When a free-standing 2D crystal of Sb2S3 is calculated with DFT-r2SCAN, the ionization potential is 5.50 eV.
We ran HSE06@PBE on a free-standing 2D crystal of MoW3S2Se6 (in-plane strain: -1.5%, biaxial) (remark: doubtful) and found that its ionization potential is 5.21 eV.
We ran DFT-r2SCAN on a free-standing 2D crystal of In4TeSeS2 (remark: doubtful) and found that its ionization potential is 6.10 eV.
When a free-standing 2D crystal of SnSSe (in-plane strain: -0.8%, biaxial) is calculated with DFT-PBE (remark: doubtful), the ionization potential is 6.52 eV.
We ran TPSS on a sheet of Sn2GeSe6 and found that its ionization potential is 5.96 eV.
When a free-standing 2D crystal of SnSiS2Se2 is calculated with DFT-PBEsol (remark: doubtful), the ionization potential is 5.94 eV.
When a free-standing 2D crystal of GeO is calculated with DFT-PBEsol, the ionization potential is 5.59 eV.
We ran DFT-PBEsol on a free-standing 2D crystal of CdI2 and found that its ionization potential is 6.29 eV.
When a free-standing 2D crystal of ZrTiS2Se2 (+2% uniaxial strain along the shortest lattice vector, other dimensions fixed) is calculated with DFT-r2SCAN (remark: doubtful), the ionization potential is 5.92 eV.
When a free-standing 2D crystal of Cd5SnO6 is calculated with DFT-r2SCAN (remark: doubtful), the ionization potential is 4.29 eV.
We ran DFT-PBE on a sheet of Bi2Sb2Te3Se3 and found that its ionization potential is 5.32 eV.
We ran DFT-PBE on a sheet of InOCl (+1.2% biaxial strain in its plane) and found that its ionization potential is 7.78 eV.